Calculated properties

Crystal & Space group & Method & Cell volume per atom [Å3/atom] \\
\hline
monoclinic MgH$_{2}$F$_{4}$ & P2$_{1}$/c, #14 & r2SCAN+rVV10 & 9.2 \\
tetragonal Pa$_{2}$Rh$_{2}$In & P4/mbm, #127 & r2SCAN & 21.1 \\
Pd3Pb2S2 & R-3m & r2SCAN & 20.8 \\
Cs4Ag2F11 & P4mm & r2SCAN & 21.6 \\